First-principles data

HgCdO2 (C2/m), N on O's site by r2SCAN with HSE06 band edges (remark: The perfect crystal gains by a distortion that a defect or a carrier set off in another calculation, so it is probably unstable at 0 K, and these numbers are for the undistorted form) => luminescence band width at 300 K for capture of a hole by the defect with charge -1 0.33 eV